Simulation summary

r²SCAN+rVV10//rev-vdW-DF2 predicts that the reaction MoCp2Cl2* + SiH3* → MoCp2Cl* + SiH3Cl* on Mo(110) (remark: this method puts whole depositions too far uphill) has a reaction energy (each species adsorbed separately) of -2.43 eV.
RPBE//r²SCAN+rVV10 gives the reaction HCOOH → CHO2* + H* (by C-H scission) on clean (0001) surface of ruthenium (surface cell area 1.01 nm²) (remark: not checked against measurements) a reaction energy (from the separated reactants to the adsorbed products, with the surface annealed) of -0.60 eV.
HSE06-D3(BJ)//r²SCAN+rVV10 gives the reaction C-H* + RuO4 → C-(RuO4·H)* at a full inhibitor layer of butyltrihydroxysilane (bound by Si(nBu)(OH)3 → SiC4H11O3* + H*; 2.8 per nm²), less one molecule per cell, on methyl-functionalized amorphous SiO2 (model of SiOCH) with 2.8 Si-CH3/nm² and 1.4 OH/nm² (surface cell area 1.45 nm²) (remark: not checked against measurements; one patch of a glass that a learned potential made; the slab may have a lower form) a reaction energy (from the separated reactants to the adsorbed products) of -1.87 eV.